Computed values

LAK on r2SCAN geometries gives an O atom (bonded to 2 Ga and 1 Zn; 3.20 Å from the defect) at interstitial H (charge -1; as a hydroxyl; nearest metals Zn at 2.5 Å, Zn at 2.5 Å, Ga at 2.7 Å, In at 2.9 Å and Ga at 3.0 Å) in InGaZnO4 in the amorphous phase (remark: such values missed their lab check; a learned potential made the glass; it may ionize in a larger cell; metals trap two of the electrons, and in HSE06 such forms are almost never as stable as charge +1) a ¹⁷O C_Q of 4.63 MHz.